CCSD(T)//ωB97X-D3(BJ) run on the gas-phase dissociative electron attachment e⁻ + CF2Cl2 → CFCl2 + F⁻ (remark: not checked against measurements) finished: minimum energy thermochemically required for the reaction at 0 K = 1.56 eV
CCSD(T)//ωB97X-D3(BJ) run on CBrI₂ + I⁻ channel of DEA to gaseous CBrI₃ (remark: not checked against measurements) finished: minimum energy thermochemically required for the reaction at 0 K = -1.35 eV
r2SCAN-D4//ωB97X-D3(BJ) run on appearance of F⁺ from gaseous SnF₄(PH₃) under electron impact (co-products: SnF₃(PH₃) + 2 e⁻) (remark: not checked against measurements) finished: minimum energy thermochemically required for the reaction at 0 K = 22.16 eV
ωB97M-V//ωB97X-D3(BJ) run on gas-phase dissociative electron attachment e⁻ + GaMe2(GeH3) → GaMe2⁻ + GeH3 (remark: not checked against measurements) finished: minimum energy thermochemically required for the reaction at 0 K = 1.87 eV